DFT results

Al1 Ge1 Na1 Te4 (space group I-4) was studied in r2SCAN+rVV10, where its V/N equals 34.5 Å^3/atom. When Cu1 Te1 (Pmmn) is measured, the cohesive energy is 578 kJ/mol (heats of formation). When Cu1 Te1 (orthorhombic, Pmmn) is measured, the density is 7.09 g/cm³ (298 K). Cu1 Te1 (space group R-3m) was studied in r2SCAN, where its calculated density equals 6.63 g/cm3, its E$_{compound}$ − E$_{competing}$ phases equals 77 meV per atom, its crystal binding energy relative to isolated atoms equals 3.10 eV/atom and its density of states at the Fermi level equals 0.63 per eV per atom. Within HSE06, Bi16 F32 O7 S1 (space group P1) is found to have a calculated energy band gap of 4.93 eV. Ge1 Ir1 Pr1 (space group P4/nmm) was studied in r2SCAN (remark: with spin-orbit coupling), where its E$_{compound}$ − E$_{competing}$ phases equals 42 meV per atom. Within the study of doping limits (r2SCAN, against HSE06's band edges), Ag2 Cu1 S4 Ta1 (space group P-42m) is found to have a p-type doping limit above the VBM of -0.08 eV and an n-type Fermi-level limit below E$_{C}$ of 1.13 eV. N14 Nb11 (space group P3$_{1}$) was studied in r2SCAN, where its V/N equals 11.3 Å^3/atom. Al32 Co15 Zr12 (space group P4/mmm) was studied in r2SCAN, where its net magnetic moment μ equals 0.15 Bohr magnetons per atom. Within r2SCAN, Sr3Ga2SnGe3O14 (space group P321) is found to have a heat of formation of -2.34 eV/atom. the O1 Sb3 Zr5 (10-11) surface (space group P6$_{3}$/mcm) was studied in r2SCAN, where its surface formation energy equals 1.07 J/m^2. La1 O3 Tl1 (space group P3m1) was studied in r2SCAN, where its calculated density equals 8.55 g/cm3, its E$_{compound}$ − E$_{competing}$ phases equals 120 meV per atom and its crystal binding energy relative to isolated atoms equals 5.06 eV/atom. Mn1 O6 Si2 (space group C2/c) was studied in r2SCAN, where its net magnetic moment μ equals 0.00 Bohr magnetons per atom. Pr2PdSnO7 (space group Imma) was studied in r2SCAN, where its V/N equals 13.4 Å^3/atom. Na1 Pr1 Te2 (space group R-3m) was studied in HSE06 (remark: 4f levels left out), where its calculated energy band gap equals 1.72 eV. A N interstitial (N$_\text{i}$) in B6 In1 Ni20 Sn2 (space group Fm-3m) was studied in r2SCAN, where its E$_{bind}$ (single N interstitial) equals -1.81 eV, its volume change on inserting one N atom equals 11.8 Å3 and its total magnetic moment of the cell with one extra N atom relative to the pristine cell equals 0.00 Bohr magnetons. Within r2SCAN+rVV10, H5 Na4 Rh1 (space group I4/m) is found to have a net magnetic moment μ of 0.00 Bohr magnetons per atom. Within SCAN, C10 In1 N20 Zn9 (space group P1) is found to have a V/N of 13.3 Å^3/atom. K2 Pd1 Si1 Te4 (space group I4/mcm) was studied in HSE06, where its calculated minimum direct band gap equals 1.78 eV and its calculated fundamental gap including spin–orbit effects equals 1.39 eV. Within r2SCAN+rVV10, Al1 Be1 Cu1 Hg1 Te4 (space group I-4) is found to have a calculated density of 6.13 g/cm3, an E$_{compound}$ − E$_{competing}$ phases of 6 meV per atom and a crystal binding energy relative to isolated atoms of 3.15 eV/atom. Bi15 Cu1 Mo1 O56 Ti15 (space group P1) was studied in HSE06, where its calculated energy band gap equals 1.66 eV. In1 Na3 O4 Rb2 (space group Pnnm) was studied in HSE06, where its calculated minimum direct band gap equals 3.56 eV. Ba1 Be4 F16 Sr3 (space group P1) was studied in r2SCAN, where its V/N equals 13.2 Å^3/atom. Within r2SCAN, LuWO4Cl (space group P-1) is found to have an optical dielectric constant calculated with r2SCAN of 3.46. Within r2SCAN, the Be1 Ge1 P2 (120) surface (space group Pna2$_{1}$) is found to have a surface formation energy of 0.97 J/m^2. Within r2SCAN+rVV10, Cl1 Te1 Y1 (space group Pnma) is found to have a modulus of rigidity of 16 GPa and an elastic modulus (E) of 41 GPa. the Ca2 Cd1 O3 (131) surface (space group C2/c) was studied in r2SCAN, where its surface formation energy equals 0.77 J/m^2. Al7 As7 Ga6 Mo1 N1 Sb6 (space group R3) was studied in HSE06, where its calculated minimum direct band gap equals 0.79 eV. Cl4 O1 Rb6 (space group R-3c) was studied in r2SCAN, where its modulus of rigidity equals 9 GPa and its elastic modulus (E) equals 22 GPa. Within an optimally tuned hybrid (PBE-based), delafossite CuAlO$_{2}$ (space group R-3m) is found to have a tuned short-range exact-exchange mixing parameter of 26.0 % and a spread Ω of the Wannier function used in the optimal tuning of 0.90 Å². Au3 Cs2 Cu3 S4 (space group P-3m1) was studied in r2SCAN+rVV10, where its bulk modulus B$_{0}$ equals 17 GPa. the Al1 Ga2 N3 (100) surface (space group Cmc2$_{1}$) was studied in r2SCAN+rVV10, where its VBM depth below vacuum equals 6.19 eV. As4 Fe5 (space group I4/m) was studied in r2SCAN, with faces that a learned potential relaxed and DFT didn't, where its E$_{f}$ (5 nm NP, from slabs relaxed by MLIP, not DFT) equals 0.039 eV/atom. Within r2SCAN, ReMnCo2 (space group Cmcm) is found to have a modulus of rigidity of 115 GPa and an elastic modulus (E) of 293 GPa.